First-principles data

- wurtzite CoO(0001) with 5.7 bridging OH per nm² (a model of native cobalt oxide), reaction C4H9S* + H2 → BuSH + H* at a full inhibitor layer of butanethiol (bound by BuSH + OH* → C4H9S* + H2O; 5.7 per nm²), slab cell with a surface area of 1.40 nm²: HSE06-D3(BJ)//r2SCAN+rVV10 (remark: r2SCAN+rVV10 missed its lab check on layers' densities and losses; the reference surface relaxed to a lower form; the surface rearranged as it relaxed) overall energy change of reaction from isolated reactants to isolated products 1.91 eV